DFT results

gaseous AuCl2, name: gold dichloride by PBE0-D3(BJ)//ωB97X-D3(BJ) (remark: not checked against measurements) → first vertical ionization energy 10.71 eV, vertical EA 4.16 eV, adiabatic electron affinity (AEA) 4.24 eV, VDE (anion) 4.43 eV
W(110) with an adlayer of Zn atoms, 1.14 nm² cell by rev-vdW-DF2 (remark: lies above a mixture of thinner and denser layers in rev-vdW-DF2) → Φ(θ = 2.6 nm⁻²) 4.61 eV, q_Bader per adsorbate (average, 2.6 nm⁻²) -0.06 e, Φ(θ = 5.3 nm⁻²) 4.50 eV, q_Bader per adsorbate (average, 5.3 nm⁻²) -0.07 e, Φ(θ = 7.9 nm⁻²) 4.43 eV, q_Bader per adsorbate (average, 7.9 nm⁻²) -0.07 e
aqueous-phase reaction between HF and SiF2(NH2)2 forming NH3 and SiF3(NH2), undissociated molecules at 1 mol/L in pure water, no explicit solvent by LC-ωPBE-D3(BJ)/SMD//B3LYP-D4 (remark: checked against only a few measurements; the continuum hydrates HF too weakly) → ΔrG(25 °C) -58.2 kJ/mol
GaP in P63mc, inversion domain boundary of Holt's type on (10-10), after sliding sideways from the ideal structure by r2SCAN → normal displacement across the fault (positive for expansion) 0.038 Å
4L-WS2 (AbA/BcB/CaC/BcB), sites lettered from the bottom, anions in capitals by LDA (remark: not checked against measurements) → valence band maximum with respect to the top-surface vacuum level -5.265 eV, energy of the conduction band bottom with the top-side vacuum level set to zero -4.269 eV
gaseous CrO2(OH)2 by PBE0-D3(BJ) → μ 1.87 D, highest occupied molecular orbital eigenvalue, ε_HOMO -9.55 eV, calculated ΔE_HOMO-LUMO 5.88 eV, ZPE 92.1 kJ/mol, standard-state entropy at 298 K 320 J/(mol K), strongest IR band position (harmonic) 766 1/cm
wurtzite Al0.75Sc0.25N containing 4.17 at.% gadolinium relative to total cations, stress-free, one quasi-random Al34Sc12Gd2N48 cell by PBEsol (remark: the same calculation in r2SCAN+rVV10 missed its lab check) → εxx^∞ (x ⊥ c) 5.39, out-of-plane optical dielectric constant (parallel to c) 5.62
bond-breaking step that turns adsorbed CH3CHNCH3 into adsorbed CH3CNCH3 plus hydrogen adatom on Al/Sc-terminated Al3Sc(111) by optB88-vdW//rev-vdW-DF2 (remark: not checked against measurements) → reaction energy for separately adsorbed reactants and products -0.05 eV
wurtzite Al0.75Sc0.25N containing 16.7 at.% lanthanum relative to total cations, (0001) film at +2% biaxial strain, one quasi-random Al28Sc12La8N48 cell, uniform polarization reversal through the layered hexagonal structure by r2SCAN (remark: not checked against measurements) → ferroelectric switching barrier 225.0 meV per formula unit, energy of the switched state referenced to the as-built state, dopants staying on the same sites -5.3 meV per formula unit, Ps along c (ΔP/2) 93.5 μC/cm²
a-InGaZnO (In:Ga:Zn = 1:2:1), Zn atom (bonded to 4 O; to 5 O without the defect; 2.57 Å from the defect) at an O vacancy (charge 0; the missing O was bonded to 1 In, 2 Ga and 1 Zn; nearest metals Ga at 1.6 Å, In at 1.7 Å, Ga at 2.5 Å, Zn at 2.6 Å and In at 3.8 Å) by r2SCAN (remark: not checked against measurements; a learned potential made the glass; with the core hole its sign may differ) → initial-state Zn 1s binding energy relative to the average for zinc in the defect-free film 0.39 eV, initial-state Zn 1s core-level binding energy shift relative to the same atom in the defect-free structure 0.11 eV
V3Ga2N in P4132, r2SCAN structure by r2SCAN with spin–orbit coupling + Boltzmann transport with a constant mean free path (remark: not checked against measurements; a lower, magnetic state may exist) → orbital magnetoresistance with the field perpendicular to the current (three-axis average, field × mean free path = 100 T nm) 5.3 %, orbital magnetoresistance with the field perpendicular to the current (three-axis average, field × mean free path = 1000 T nm) 130 %, orbital Δρ/ρ (B ∥ I, three-axis average, Bℓ = 100 T nm) 1.7 %, orbital Δρ/ρ (B ∥ I, three-axis average, Bℓ = 1000 T nm) 18 %
amorphous In-Ga-Zn oxide (In:Ga:Zn = 4:1:1), In atom (bonded to 6 O; 2.71 Å from the defect) at an O vacancy (charge 0; the missing O was bonded to 4 In; nearest metals In at 1.7 Å, In at 1.9 Å, In at 2.4 Å, In at 2.7 Å and In at 3.5 Å) by LAK on r2SCAN geometries (remark: such values missed their lab check, which had only other elements; a learned potential made the glass) → ¹¹⁵In NMR quadrupolar coupling parameter C_Q 232 MHz